DFT results

Task: estimate the r²SCAN result for Heusler LuNi2Sn (Fm-3m).
Answer: 5d orbital population per Lu atom (occupied states) 2.5, mean energy of the filled lutetium 5d states measured from the Fermi level -3.06 eV, 4f orbital population per Lu atom (occupied states) 14, mean energy of the filled lutetium 4f states measured from the Fermi level -4.47 eV, 3d orbital population per Ni atom (occupied states) 8.9 and mean energy of the filled nickel 3d states measured from the Fermi level -1.81 eV

Task: estimate the r²SCAN+rVV10 result for Sr₃Pa₂PuP₆ (C2/m).
Answer: 6d orbital population per Pa atom (occupied states) 3.0, 5f orbital population per Pa atom (occupied states) 1.6, mean energy of the filled protactinium 5f states measured from the Fermi level -1.84 eV, 6d orbital population per Pu atom (occupied states) 2.3, 5f orbital population per Pu atom (occupied states) 5.3 and mean energy of the filled plutonium 5f states measured from the Fermi level -1.22 eV

Task: estimate the r²SCAN result for TiTaRhIr (I4̄m2).
Answer: 3d orbital population per Ti atom (occupied states) 2.8, mean energy of the filled titanium 3d states measured from the Fermi level -2.33 eV, 5d orbital population per Ta atom (occupied states) 3.9, mean energy of the filled tantalum 5d states measured from the Fermi level -3.08 eV, 4d orbital population per Rh atom (occupied states) 8.3 and mean energy of the filled rhodium 4d states measured from the Fermi level -3.24 eV

Task: estimate the r²SCAN+U result for CuMgO₂ (I4₁/amd).
Answer: 3d orbital population per Cu atom (occupied states) 9.2, barycentre of the filled part of the Cu 3d band referenced to the valence band edge Ev -3.50 eV, 2p orbital population per O atom (occupied states) 5.4 and barycentre of the filled part of the O 2p band referenced to the valence band edge Ev -2.80 eV